Simulation summary

| Crystal | Space group | System | Functional | Remark | Result |
|---|---|---|---|---|---|
| Li and Hf co-doped wurtzite GaN (4.17% and 8.33% of cation sites, respectively) | - | stress-free, one quasi-random Ga42Hf4Li2N48 cell, lowest unconstrained path found for polarization reversal in 48 formula units | HSE06 on r²SCAN+rVV10 geometries | not checked against measurements | switching barrier 86.4 meV per formula unit |
| one Si atom on free-standing graphene with a single C vacancy | - | - | RPBE-D3(0) on r²SCAN+rVV10 geometries | barely checked against measurements | energy relative to an adatom on the pristine sheet (at its deepest site) -7.54 eV |
| amorphous SiO₂ with a surface OH density of 4.1 nm⁻² | - | etch step (*O)2SiCl2 + Cl2(g) → (*O)SiCl3 + *OCl (Cl2 breaking the Si-O back bond; once the site has reacted with 1 HCl), at the Si that starts bonded to O at 1.60, O at 1.61, Cl at 2.03 and Cl at 2.04 Å, whose 1.61 Å bond breaks, 1.45 nm² cell | r²SCAN+rVV10 | one patch of a glass that a learned potential made; one site of one small amorphous model; the surface is metastable, as it has a lower form | zero-point correction to the adsorption energy before reaction 0.02 eV; zero-point correction to the reaction energy (from the separated reactants to the product) 0.00 eV |
| H-terminated Ge(100)-(2×1) (one H per dimer atom) | - | etch step (*Ge)2(*GeH)Ge• + Cl2(g) → (*Ge)2(*GeH)GeCl + Cl(g) (the dangling bond taking Cl from Cl2), 1.28 nm² cell | HSE06-D3(BJ)//r²SCAN+rVV10 | not checked against measurements; other bonds change too; without the halogen atom's spin-orbit coupling | reaction energy (from the separated reactants to the separated products) -1.20 eV; reaction energy (from the separated reactants to the adsorbed products, before desorption) -2.80 eV |
| amorphous In-Ga-Zn-O (In:Ga:Zn = 3:1:1) | - | O atom (bonded to 2 In and 1 Ga; 3.73 Å from the defect) at an O vacancy with one H 2.8 Å away (charge -1; as H on metal; the missing O was bonded to 3 In and 1 Ga; the metals nearest to the vacant site are Ga at 1.4 Å, In at 2.0 Å, In at 2.5 Å, In at 3.6 Å and Ga at 3.9 Å) | DFT (r2SCAN) | not checked against measurements; a learned potential made the glass; metals trap two of the electrons, and in HSE06 such forms are almost never as stable as charge +1; without the cell's charged background, about 0.2 eV higher per unit of positive charge; with the core hole its sign may differ | initial-state O 1s binding-energy shift (relative to its element's mean in the defect-free film) 0.02 eV; initial-state O 1s binding-energy shift (relative to the same atom without the defect) 0.06 eV |
| gallium- and scandium-doped Pca2_1 Hf₀.₅Zr₀.₅O₂ with the two dopants on 3.12% and 3.12% of the cation sites respectively and 1.56% of the O sites vacant for charge compensation | - | stress-free, one quasi-random Hf15Zr15GaScO63 cell, single domain, axis 1 the long one and 3 along the polarization as counted from fluorite | DFT (PBEsol) | not checked against measurements | elastic constant C44 74 GPa; elastic constant C55 74 GPa; elastic constant C66 112 GPa |
| bare W(110) | - | C atom (bonded to 3 F and C) of intact adsorbed CF3COOH, coverage 0.88 per nm² | r²SCAN ΔSCF on r²SCAN+rVV10 geometries | not checked against measurements | core-level C 1s binding-energy shift (relative to C bonded to 3 F and C in gaseous CF3COOH, after adding the adsorbate-free surface's work function) -2.51 eV; initial-state part of the C 1s shift (relative to C bonded to 3 F and C in gaseous CF3COOH, after adding the adsorbate-free surface's work function) -0.17 eV; final-state (screening) part of the C 1s shift (relative to C bonded to 3 F and C in gaseous CF3COOH, after adding the adsorbate-free surface's work function) -2.34 eV |
| Pca2₁ ZrO₂ with 6.25% Lu on cation sites, compensated by vacancies on 1.56% of O sites | - | (001) film at -2% biaxial strain, one quasi-random Zr30Lu2O63 cell, uniform polarization reversal through the tetragonal structure | DFT (PBEsol) | not checked against measurements | switching barrier 29.4 meV per formula unit; energy of the reversed state relative to the start, with the dopants left in place 9.8 meV per formula unit; spontaneous polarization (half the charge switched along c) 55.1 μC/cm² |
| amorphous gallium-zinc oxide (1:2 Ga:Zn) | - | O vacancy holding one H (charge 0; as H on metal; the missing O was bonded to 2 Ga and 1 Zn; nearest metals Zn at 1.6 Å, Ga at 1.9 Å, Ga at 2.1 Å, Zn at 3.1 Å and Zn at 3.5 Å) | hybrid DFT (HSE06) | not checked against measurements; a learned potential made the glass | energy relative to the mean of the two neighbouring charge states (positive if this form is never stable) 1.01 eV |
| indium gallium zinc oxide | #10 | W_In–V_Ga center, with its cations ordered, on the In site with 6 O neighbours at a mean 2.19 Å, net spin 0 μB at charge 0 and 1 μB at charge -1, in a metastable form at charge 0 | DD-r²SCAN + one-dimensional multiphonon theory with HSE06 coupling | the same atoms are lower as another defect; such values missed their lab check badly, and real capture can be far faster | direct multiphonon capture cross-section at 300 K (electron capture at charge 0) 4.9e-15 cm² |
| H-terminated Si(100)-(2×1) with one H per dimer atom | - | reaction Si-H* + Sb(NMe2)3 → Si-Sb(NMe2)2* + HNMe2 (ligand exchange on a hydrogen-ended surface), 1.18 nm² cell | r²SCAN+rVV10 | - | length of the new Sb-Si bond in the product 2.61 Å |
| w-aluminium nitride | - | Ca_Al–V_N center, charge -1, spin 1/2, about C1 symmetry, nucleus: N with 4 Al at 1.88 Å, 1.88 Å from the atom with the most spin | DD-PBE0 on HSE06 geometries | - | isotropic ¹⁴N hyperfine coupling a 16.2 MHz; axial ¹⁴N hyperfine coupling b (A∥ = a + 2b) 1.70 MHz; quadrupole coupling eQVzz/h of ¹⁴N -0.15 MHz; net spin on the atom (in its Voronoi cell) 0.036 electrons |